{"compound": "the intermediate in the aqueous cleavage of the Si-O bond of Si(OH)-O at a corner of the cube Si8O12, whose other corners bear H (a cluster model of SiO2) by HF with H3O⁺", "system": "3 further explicit waters, etchant at 1 mol/L, its parts already together, associative path; at this point: adduct", "method": "B3LYP-D4/C-PCM", "Si(central)–O(leaving) bond length [Å]": 1.657, "new-bond length d(Si–F) [Å]": 1.780, "∠(new ligand–central atom–leaving group) [degrees]": 88}
{"compound": "amorphous SiO2 with 4.1 OH per nm²", "system": "V atom (in ClOV; bonded to O and Cl, and to 2 O of the surface) of the adsorbed product of the step O-H* + O-VOCl2* → (O)2VOCl* + HCl (earlier: VOCl3 binds at O-H and loses Cl as HCl), coverage 0.69 per nm²", "method": "HSE06 ΔSCF on r²SCAN+rVV10 geometries", "remark": "not checked against measurements; one small patch, and a learned potential made the glass; the surface is metastable, as it has a lower form; the product may have lower forms; less sure, as electrons probably drifted into a level that the hole pulls down; less sure for a transition metal in a compound", "V 2p3/2 BE relative to that of V coordinated to O and 3 Cl in VOCl3 vapor [eV]": -0.28}
{"compound": "ZrSiO4", "space_group": "I41/amd", "system": "Al on Si's site next to P on Si's site, in its lowest form at each charge", "method": "DD-r²SCAN", "remark": "not checked against measurements", "relaxation volume of the defect with charge 0 [Å³]": 2.7, "formation energy sensitivity to equibiaxial tensile strain in the (001) plane for the defect with charge 0, ∂E_form/∂ε [meV/%]": -29, "∂E_form/∂ε for [100] uniaxial loading with free lateral relaxation, tensile strain positive, charge 0 [meV/%]": -14}
{"compound": "O diffusion along the coincidence interface of Ir(111) with O-terminated α-quartz SiO2(0001)", "system": "matched at 13:4 surface cells, rotated by 13.9°, SiO2 strained by -0.4% and -0.4%", "method": "RPBE", "remark": "the same calculation in r2SCAN missed its lab check; an idealized interface; metastable, as the host can rebuild around the defect; may depend on the cell's width", "energy barrier for interstitial oxygen migration parallel to [-101] [eV]": 1.04, "energy barrier for interstitial oxygen migration parallel to [1-21] [eV]": 1.04}
{"compound": "gaseous Rh(C2H4)(acac)(NH2)2", "system": "acac: acetylacetonate", "method": "ωB97X-D3(BJ)", "dipole moment μ [D]": 2.22}
{"compound": "2H-phase WSe2 (P63/mmc) with 4.17% Fe-for-W substitution (dopant concentration 6.7×10²⁰ cm⁻³)", "system": "bulk layered crystal, periodic array of neutral dopants, at the undoped r2SCAN+rVV10 lattice, site symmetry -6m2, no spin-orbit coupling", "method": "TASK on r²SCAN+rVV10 geometries", "remark": "not checked against measurements; another form is close in energy, and other methods may prefer it; the valence band edge is ill-defined", "doping-induced shift of the lowest level of the split valence band edge (majority spin) [eV]": -0.158, "spectral weight of the lowest majority-spin VBM-derived level [%]": 72, "shift of the second-lowest majority-spin VBM-derived level upon doping [eV]": 0.743, "host VBM character of the second-lowest VBM-derived majority-spin level [%]": 24}
{"compound": "4H-carborundum", "system": "Mo-on-Si substitution, 4H polytype, charge -1, spin 3/2, on the quasi-cubic site of Si, about Cs symmetry, nucleus: Mo with 4 C at 2.05 to 2.09 Å, part of the defect and with the most spin", "method": "HSE", "Voronoi atomic spin population ρ [electrons]": 1.949, "s contribution to the site's PAW-sphere spin magnetisation [electrons]": 0.010, "integrated p spin density inside the atomic PAW sphere [electrons]": 0.010, "d-orbital spin population in the atom's PAW sphere [electrons]": 1.595}
{"compound": "ZnSe (F-43m) at a substitutional N doping level of 3.4×10²⁰ cm⁻³ (Se-site dopant fraction x = 1.56%)", "system": "periodic array of neutral dopants, at the undoped r2SCAN lattice, no spin-orbit coupling", "method": "TASK on r²SCAN geometries", "remark": "the same calculation in HSE06 missed its lab check", "theoretical change in the gap between the host-like VBM and CBM on doping [eV]": -0.102}
{"compound": "monoclinic zirconium(IV) oxide", "system": "Si-on-Zr substitution adjacent to a La-on-Zr substitution, charge 0, spin 1/2, about C1 symmetry, nucleus: Zr with 7 O at 2.03 to 2.24 Å, 2.22 Å from the atom with the most spin", "method": "r²SCAN on HSE06 geometries", "remark": "a lower, rearranged state exists; the isotropic part is numerically unsure by about 3 MHz; the isotropic part lacks core polarization; in a test radical the isotropic part was over 25% off the all-electron value", "a_iso(⁹¹Zr) [MHz]": 7.54}
{"compound": "bare CoSi2(111), ending in a Si-Co-Si trilayer", "system": "ordered monolayer of the carboxylic acid C5H10O2 (R-COOH → RCOO* + ½ H2, R = butyl), 5.47 molecules per nm², 2 per cell", "method": "BEEF-vdW on rev-vdW-DF2 geometries", "remark": "not checked against measurements; includes a rearrangement of the surface", "reaction energy per molecule relative to the uncoated surface and gas-phase molecules (negative = favorable) [eV]": -0.52}
{"compound": "cubic ordered Mg0.25Zn0.75Se", "space_group": "P-43m", "system": "interstitial Pd, an ordered alloy", "method": "r²SCAN", "remark": "the spin is unsure; a lower state may be missing", "number of unpaired electrons in the +1 charge state": 1, "number of unpaired electrons in the 0 charge state": 0.0, "local magnetic moment on the Pd atom in charge state +1, within its PAW sphere [Bohr magnetons]": 0.53}
{"compound": "F adatom on Ir(110)", "method": "transition-state theory on r²SCAN+rVV10 with PBEsol's prefactor", "remark": "this method missed its lab check on barriers; the program warned about an electronic state; the slab's magnetism may be an artefact", "single-path hopping rate in the second most favorable direction at 25 °C [s⁻¹]": 3.3e+08, "single-path hopping rate in the second most favorable direction at 100 °C [s⁻¹]": 1.9e+09, "single-path hopping rate in the second most favorable direction at 250 °C [s⁻¹]": 1.4e+10, "single-path hopping rate in the second most favorable direction at 400 °C [s⁻¹]": 4.3e+10}
{"compound": "amorphous In-Zn oxide (In:Zn = 1:3)", "system": "O atom (bonded to 1 In and 3 Zn; 3.03 Å from the defect) at an O vacancy holding one H (charge -1; as H on metal; the missing O was bonded to 1 In and 3 Zn; nearest metals Zn at 1.5 Å, Zn at 1.9 Å, In at 2.2 Å, Zn at 2.7 Å and Zn at 2.9 Å)", "method": "LAK on r²SCAN geometries", "remark": "such values missed their lab check; a learned potential made the glass; it may ionize in a larger cell; metals trap two of the electrons, and in HSE06 such forms are almost never as stable as charge +1; the sign means little, as η is near 1", "NQCC C_Q for ¹⁷O [MHz]": -2.79}
{"compound": "a Si vacancy near the interface of SiO2 on the polar faces of 4H-SiC (model 3)", "system": "0.6 Å into the 4H-SiC from interface 1, the Si face, (0001), of 4H-SiC against SiO2, at a site bonded to 3 C + 1 O", "method": "TASK", "remark": "one site in one model; the defect moves or rebonds away from this site; includes a wider rearrangement of the stack; the same calculation in HSE06 missed its lab check", "disproportionation energy U_eff for 2 D^q → D^(q+1) + D^(q−1), q = -1 [eV]": -0.40}
{"compound": "single H trapped at an O vacancy in amorphous Ga–Zn–O with an Ga:Zn cation ratio of 5:1", "system": "24 sampled sites that can trap electrons, Fermi level at the conduction band minimum", "method": "HSE", "remark": "a learned potential made the glass; not checked against measurements", "percentage of sites favoring the -1 charge state energetically [%]": 38}
{"compound": "amorphous In-Ga oxide (In:Ga = 1:5)", "system": "O atom (bonded to 3 Ga; to 1 In and 2 Ga without the defect; 2.49 Å from the defect) at an O vacancy with two H 3.9 and 4.1 Å away (charge 0; as two H on metals; the missing O was bonded to 3 Ga; the metals nearest to the vacant site are Ga at 2.1 Å, Ga at 2.1 Å, Ga at 2.8 Å, Ga at 2.9 Å and Ga at 2.9 Å)", "method": "HSE06 on r²SCAN geometries", "remark": "such values missed their lab check; a learned potential made the glass; includes a lasting rearrangement of the glass", "NQCC C_Q for ¹⁷O [MHz]": 6.52}
{"compound": "orthorhombic rhodium monosilicide", "space_group": "Pnma", "system": "Cl trapped at a vacancy of Si, Cl next to 6 Rh and 2 Si", "method": "r²SCAN+rVV10 on rescaled r²SCAN geometries", "remark": "not checked against measurements", "vacancy trapping energy of interstitial chlorine neglecting zero-point energy (positive when trapping is favorable) [eV]": 5.25, "energy released when the vacancy captures an interstitial Cl atom (positive if exothermic, with r²SCAN zero-point correction) [eV]": 5.26}
{"compound": "m-HfO2(-111) fluorinated to 18.3 F atoms/nm²", "system": "one impact of a neutral 50 eV Ar atom, incident along the normal, aimed at a point 0.1 Å from the highest atom, which is F, on a line that passes 0.08 Å from F 1.8 Å above the top and 0.69 Å from Hf at the top, slab at 0 K, at the moment of the greatest force on the projectile", "method": "r²SCAN+rVV10 on r²SCAN geometries", "remark": "not checked against measurements; one trajectory, not a mean", "potential energy referenced to the undisturbed surface and a distant projectile [eV]": 22.67}
{"compound": "Y2O3 with an amorphous structure", "system": "reaction Y-O + H2 → Y-H + H-O of one molecule with one Y-O bond, at one 2.29 Å bond picked for a low transition state, with the attacked Y bonded to 6 O, and the leaving O to 3 Y at angles of 104° and 151° to the bond", "method": "r²SCAN+rVV10", "remark": "this method missed its lab check on reaction energies; a learned potential made the glass; other bonds change too; the search is unsure in glasses with a metal; the attacked bond doesn't fully break", "E(product) − E(empty glass) − E(free molecule) [eV]": -0.04}
{"compound": "orthorhombic platinum monosilicide", "space_group": "Pnma", "system": "free-standing 1.68 nm thick (100) film, 24 atomic layers, both faces Si-terminated and cut 0.96 Å above the next Pt layer, 300 K, current along [010], by projection on atomic spheres", "method": "r²SCAN", "fraction of the ballistic conductance carried by layer 1 from the top (Si) [%]": 3.0, "fraction of the ballistic conductance carried by layer 2 from the top (Pt) [%]": 7.7, "fraction of the ballistic conductance carried by layer 3 from the top (Pt) [%]": 8.1, "fraction of the ballistic conductance carried by layer 4 from the top (Si) [%]": 1.9, "fraction of the ballistic conductance carried by layer 5 from the top (Si) [%]": 2.1, "fraction of the ballistic conductance carried by layer 6 from the top (Pt) [%]": 6.6}
{"compound": "the reaction SiH2I2* → SiH2I* + I* on Si-terminated C54-TiSi2(111) precovered with 4.4 CH3CH(CH3)O per nm²", "system": "1.36 nm² cell", "method": "harmonic transition-state theory on optB88-vdW//rev-vdW-DF2", "remark": "the same calculation in rev-vdW-DF2 missed its lab check on clean surfaces' barriers; the surface itself rearranges; the layer rearranges into a lower form than its reference; an adsorbed state may be short-lived; the layer has a lower arrangement that the search missed; counts from the reactant's rearranged layer; the top may be too high, as its layer is in a higher form than the reactant's; the search may have missed a lower arrangement of the layer; getting through the layer probably has a higher barrier; no saddle, and the path may rise further", "log10(kf/s⁻¹) at 200 °C": -1.0, "log10(kf/s⁻¹) at 300 °C": 1.2, "log10(kf/s⁻¹) at 400 °C": 2.7}
{"compound": "wurtzite BeO", "space_group": "P63mc", "system": "interstitial H, net spin 0 μB at charge +1 and 1 μB at charge 0, in a metastable form at charge +1", "method": "r²SCAN", "remark": "one charge is never the lowest (negative U); this method missed its lab check", "ε(1+/0) − Ev [eV]": 4.83, "Ec − ε(1+/0) [eV]": 3.72}
{"compound": "indium zinc oxide (amorphous, 5 In per 1 Zn)", "system": "In atom (bonded to 6 O; to 5 O without the defect; 3.25 Å from the defect) at interstitial H (charge -1; as a hydroxyl; nearest metals Zn at 2.4 Å, In at 2.6 Å, In at 2.9 Å, In at 3.0 Å and In at 3.0 Å)", "method": "r²SCAN", "remark": "such values missed their lab check, which had only other elements; a learned potential made the glass; the structure isn't a minimum in HSE06; it may ionize in a larger cell; metals trap two of the electrons, and in HSE06 such forms are almost never as stable as charge +1; includes a lasting rearrangement of the glass", "nuclear quadrupole interaction constant C_Q(¹¹⁵In) [MHz]": 176, "electric field gradient asymmetry parameter": 0.62}
{"compound": "cubic rhodium aluminide", "space_group": "Pm-3m", "system": "Ca diffusion via vacancies, on Rh's site, paired with a vacancy of Rh", "method": "optB86b-vdW on r²SCAN geometries", "remark": "not checked against measurements; an upper bound; activation energies built on it missed their lab check", "migration energy for three-dimensional diffusion [eV]": 3.42, "energy of the highest solute–vacancy exchange transition state above the lowest-energy solute–vacancy pair [eV]": 1.88}
{"compound": "amorphous InGaZnO4 surface model (OH coverage = 6.9 nm⁻²)", "system": "band of the rock of CH3 bonded to C (mixed with the rock of CH2 bonded to C and N; the higher in wavenumber of 2 such; one mode per cell) at the reacting site before the step O-SiH2(NEt2)* + H2O → O-SiH2(OH)* + HNEt2 (earlier: SiH2(NEt2)2 binds at O-H and loses NEt2 as HNEt2), 1.2 nm² cell", "method": "r²SCAN+rVV10", "remark": "not checked against measurements; one small patch, and a learned potential made the glass", "out-of-plane IR intensity per cell [km/mol]": 3.9}
{"compound": "gaseous CoCl2", "system": "name: cobalt dichloride", "method": "G0W0@ωB97X-D3(BJ)//ωB97X-D3(BJ)", "remark": "not checked against measurements", "binding energy of the occupied level numbered 1 from the HOMO, degenerate sets counted once [eV]": 11.2, "binding energy of the occupied level numbered 2 from the HOMO, degenerate sets counted once [eV]": 11.8, "binding energy of the occupied level numbered 3 from the HOMO, degenerate sets counted once [eV]": 12.0, "binding energy of the occupied level numbered 4 from the HOMO, degenerate sets counted once [eV]": 12.3, "binding energy of the occupied level numbered 5 from the HOMO, degenerate sets counted once [eV]": 12.4, "binding energy of the occupied level numbered 6 from the HOMO, degenerate sets counted once [eV]": 12.5}
{"compound": "tetragonal Ru2Al3 intermetallic", "space_group": "I4/mmm", "system": "Cr diffusion via vacancies, on Al's site, paired with a vacancy of Al", "method": "RPBE on r²SCAN geometries", "Cr magnetic moment at the saddle point [Bohr magnetons]": 1.44}
{"compound": "amorphous Al2SiO5", "system": "reaction Al-O + HCl → Al-Cl + H-O of one molecule with one Al-O bond, at one 1.75 Å bond picked as typical, with the attacked Al bonded to 4 O, and the leaving O to 1 Si and 2 Al at angles of 116° and 150° to the bond, with the molecule beside it, before it reacts", "method": "r²SCAN+rVV10", "remark": "a learned potential made the glass", "d(Al–O) between the attacked and leaving atoms [Å]": 1.81, "distance between the attacked Al and the Cl of the molecule [Å]": 2.32, "internuclear distance r from the transferred H to the Cl of the attacking molecule [Å]": 1.30, "distance between the leaving O and the transferred H [Å]": 2.36}
{"compound": "hydroxylated anatase TiO2(001), with 4.7 terminal OH per nm²", "system": "reaction O-TiBr3* + H2O → O-TiBr2(OH)* + HBr (co-reactant's ligand exchange; following O-H* + TiBr4 → O-TiBr3* + HBr; the grafted Ti is bonded to one O and one OH of the surface), 1.28 nm² cell", "method": "ωB97M-V//r²SCAN+rVV10", "remark": "r2SCAN+rVV10 missed its lab check on barriers; the barrier may be largely the molecule's release from another site; the saddle covers only part of the step; the saddle may be that of another motion", "forward activation energy, maximum minimum-to-transition-state rise [eV]": 0.75, "apparent barrier referenced to separated reactants [eV]": -0.15, "overall activation energy, largest rise from any state to a later one, with desorption included [eV]": 0.93}
{"compound": "indium gallium oxide (amorphous, 2 In per 1 Ga)", "system": "O atom (bonded to 3 Ga; 2.81 Å from the defect) at an O vacancy holding two H (charge +2; as one H on metal and a hydroxyl; the missing O was bonded to 2 In and 2 Ga; nearest metals Ga at 1.8 Å, Ga at 1.9 Å, In at 2.7 Å, In at 3.2 Å and Ga at 3.5 Å)", "method": "r²SCAN", "remark": "not checked against measurements; a learned potential made the glass; includes a lasting rearrangement of the glass; without the cell's charged background, about 0.2 eV higher per unit of positive charge; with the core hole its sign may differ", "initial-state O 1s core-level shift (CLS) from the mean O binding energy in the defect-free film [eV]": 0.89, "initial-state O 1s core-level shift (CLS) from the same atom's binding energy in the pristine structure [eV]": -0.01}
{"compound": "amorphous In-Ga oxide (In:Ga = 1:2)", "system": "Ga atom (bonded to 5 O; 2.66 Å from the defect) at an O vacancy holding one H (charge +1; as H on metal; the missing O was bonded to 2 Ga; nearest metals Ga at 1.8 Å, Ga at 2.0 Å, Ga at 2.7 Å, In at 3.3 Å and In at 3.6 Å)", "method": "r²SCAN", "remark": "not checked against measurements; a learned potential made the glass; without the cell's charged background, about 0.2 eV higher per unit of positive charge; with the core hole its sign may differ", "initial-state Ga 1s core-level shift (CLS) from the mean Ga binding energy in the defect-free film [eV]": -0.04, "initial-state Ga 1s core-level shift (CLS) from the same atom's binding energy in the pristine structure [eV]": 0.05}
{"compound": "aqueous In-N scission with the HF/H3O⁺ pair as the etchant (InCl2(H2O)-NHIn(OH)2(H2O) cluster for InN)", "system": "3 further explicit waters, etchant at 1 mol/L, its parts already together, a path on which the metal first binds the new group", "method": "ωB97M-V/C-PCM//B3LYP-D4", "remark": "this method missed its lab check; the metal has fewer neighbors than in many solids, so may react far more easily than its film; the metal may hold too few waters; ωB97M-V's barriers on metals are below measured ones; forms with a further bridge, which can be much lower, were left out", "ΔG‡ at 25 °C (maximum rise in G from the reactants or any prior minimum) [kJ/mol]": 64.7, "common logarithm of the transition-state theory (TST) rate per bond per second with 1 molar pre-associated etchant at 25 °C": 1.5}